Computed values

The reaction Si3H8(g) + H* → Si2H5* + SiH4(g) (exchange with a surface group; the molecule's Si atom gives one of its own H atoms to the leaving group, and takes the surface's) at a surface Ge atom next to Si on hydrogen-covered silicon (001) 2×1 surface (2.36 nm² surface cell) was studied in transition-state theory on r2SCAN+rVV10 (remark: not checked against measurements), where its log10 of the rate constant of crossing the barrier in s⁻¹ (from the adsorbed state, 800 °C) equals 4.6 and its log10 of the rate constant of crossing the barrier in s⁻¹ (from the adsorbed state, 1000 °C) equals 5.9.
The reaction PH3(g) → PH2* + H* (dissociative adsorption) at the two atoms of one dimer (bare Si and bare Si) on adsorbate-free 2×1-reconstructed Si(001) surface in a 4-dimer simulation cell (1.18 nm² surface cell) was studied in transition-state theory on RPBE//r2SCAN+rVV10 (remark: r2SCAN+rVV10 missed its lab check on barriers), where its log10 of the rate constant of crossing the barrier in s⁻¹ (from the adsorbed state, 1000 °C) equals 10.3.
The reaction O-Si(nPr)Cl2* + H2O + H2O → O-Si(nPr)Cl(OH)* + HCl + H2O (co-reactant's ligand exchange; following O-H* + Si(nPr)Cl3 → O-Si(nPr)Cl2* + HCl; the grafted Si is bonded to one O of the surface) on SiO2(101) surface (α-cristobalite) bearing 4.9 OH/nm² as single silanols (1.63 nm² surface cell) was studied in transition-state theory on RPBE//r2SCAN+rVV10 (remark: r2SCAN+rVV10 missed its lab check on barriers; a higher saddle may lie on the way; a lower path may exist), where its log10 of the rate constant of crossing the barrier in s⁻¹ (from the adsorbed state, 100 °C) equals 0.9, its log10 of the rate constant of crossing the barrier in s⁻¹ (from the adsorbed state, 200 °C) equals 3.6, its log10 of the rate constant of crossing the barrier in s⁻¹ (from the adsorbed state, 300 °C) equals 5.4 and its log10 of the rate constant of crossing the barrier in s⁻¹ (from the adsorbed state, 400 °C) equals 6.6.